Simulation summary

HSE06 hybrid DFT gives Ba3Sc2S6 (I4/mmm) a theoretical band gap of 2.0 eV.
HSE06 hybrid DFT gives 2H-lead diiodide a theoretical band gap of 2.9 eV. When it is measured, the band gap is 2.32 eV (298 K, direct).
r2SCANh gives MgNi4O8 (R-3m) a theoretical band gap of 1.4 eV.
r2SCAN+U predicts that CoV3O8 (Iba2) has a theoretical band gap of 1.7 eV.
r2SCAN meta-GGA predicts that Ti3IrO (Cmcm) has a theoretical band gap of 0.0 eV.
HSE06 hybrid DFT gives K2Ta3Cl9 (C2/m) a theoretical band gap of 1.9 eV.
r2SCAN+U predicts that Li8Mn5O10 (P1) has a theoretical band gap of 1.1 eV.
r2SCAN+U gives TbCu(SO4)(OH)3 (Pnma) (remark: 4f levels left out) a theoretical band gap of 2.4 eV.
HSE06 hybrid DFT predicts that lithium potassium sulphate (P31c) has a theoretical band gap of 7.3 eV.
HSEsol gives PtGeSe (Pca21) a theoretical band gap of 1.0 eV.
HSE06 hybrid DFT gives Al8Sb7P (F-43m) a theoretical band gap of 1.2 eV.
HSE06 hybrid DFT predicts that La2Si3O9 (P63/m) has a theoretical band gap of 6.1 eV.